Janus SnSeS, aluminum replacing tin (Al_Sn), under the most favorable growth conditions for the defect by r2SCAN+rVV10 with HSE06 band edges => formation energy at the VBM for charge state +1 1.04 eV, formation energy at the VBM for charge state 0 1.04 eV, formation energy at the VBM for charge state -1 1.72 eV
Y2O3 [Ia-3], P migration by the interstitial mechanism, bixbyite, charge -1 by DFT-HSE06 => 3D migration energy barrier E_m 1.14 eV